With DFT-HSE06, we obtain for a (010)-oriented ordered In0.5Ga0.5P surface [Cm] (film thickness 8.0 Å) an E_surf of 0.7 J m-2.
With DFT-HSE06, we obtain for a (100)-oriented SnCu2Au2 surface [P4/mbm] (film thickness 6.9 Å) (remark: doubtful: it includes the strain energy of another functional's geometry) an E_surf of 0.8 J m-2.
Calculations on the (100) surface of SrAu2ZnSn [I-4m2] (8.8 Å film) with r2SCAN+SOC (remark: doubtful: it includes the strain energy of another functional's geometry) yield an E_surf of 0.8 J m-2.
With DFT (LDA), we obtain for the (110) surface of Mg4ZrAg5 [P4/mmm] (4.5 Å film) (remark: doubtful: it includes the strain energy of another functional's geometry) an E_surf of 1.2 J m-2.
Calculations on a (110)-oriented Al3Ni2Pd surface [P4/mmm] (film thickness 8.2 Å) with MACE-MPA-0 (machine-learned potential) yield an E_surf of 1.3 J m-2.
Calculations on a (010)-oriented MnTiSb surface [Pnma] (film thickness 7.6 Å) with BLYP (remark: doubtful: it includes the strain energy of another functional's geometry) yield an E_surf of 0.9 J m-2.
With r2SCAN+SOC, we obtain for a (100)-oriented ordered In0.8Ga0.2N surface [Imm2] (film thickness 6.9 Å) an E_surf of 1.5 J m-2.
Calculations on a (010)-oriented ZrScSr2O6 surface [P21/c] (film thickness 5.8 Å) with DFT-r2SCAN yield an E_surf of 1.1 J m-2.
Calculations on a (100)-oriented Zn2CuMgSe4 surface [I-42m] (film thickness 14.0 Å) with r2SCAN+D3(BJ) (remark: doubtful: it includes the strain energy of another functional's geometry) yield an E_surf of 0.7 J m-2.
Calculations on a (010)-oriented Al5Zn2Sr surface [Immm] (film thickness 14.6 Å) with r2SCAN+SOC (remark: doubtful: it includes the strain energy of another functional's geometry) yield an E_surf of 0.9 J m-2.
Calculations on the (110) surface of TiTaMn [I4mm] (10.7 Å film) with DFT-PBEsol yield an E_surf of 2.5 J m-2.
Calculations on a (010)-oriented K2HSBr surface [P21/m] (film thickness 9.6 Å) with DFT-r2SCAN yield an E_surf of 0.2 J m-2.
Calculations on the (010) surface of Na2PtS2 [Immm] (9.9 Å film) with DFT-HSE06 (remark: doubtful: it includes the strain energy of another functional's geometry) yield an E_surf of 0.5 J m-2.
Calculations on a (100)-oriented RhLaNP surface [P4/nmm] (film thickness 7.8 Å) with DFT-PBEsol yield an E_surf of 1.5 J m-2.
Calculations on a (101)-oriented NiCr4V5 surface [P4/mmm] (film thickness 5.7 Å) with PET-OMat-S (machine-learned potential) yield an E_surf of 2.9 J m-2.
With DFT-PBEsol, we obtain for the (100) surface of Mg5Se4Te [I-4m2] (8.6 Å film) an E_surf of 0.5 J m-2.